Calculated properties

formula	system	method	remark	log10 of the uptake rate on Ru(0001) over that on HfO2 (150 °C)	log10 of the uptake rate on Ru(0001) over that on HfO2 (250 °C)	log10 of the uptake rate on Ru(0001) over that on HfO2 (350 °C)
clean Ru(0001) compared with amorphous HfO2 with an OH density of 6.7 nm⁻²	initial uptake of tetrakis(dimethylamido)hafnium after the inhibitor iodoethane (100 Pa; a full layer wherever it stays), 10 Pa precursor partial pressure	transition-state theory on rev-vdW-DF2//r2SCAN+rVV10 (no better than guessing on published processes)	this method missed its lab check on sticking probabilities; first steps on ideal surfaces, not a film's selectivity; one patch of a glass that a learned potential made; this approach missed its lab check on selectivity; uptake on HfO2 may be too high; uptake on Ru(0001) may be too high	-9.5	-9.7	-9.7